First-principles data

According to PBEsol, Li_{Pd} in Pd2PtMg (P4/mmm) (1 in 16) has a substitution energy E_sub of -0.36 eV.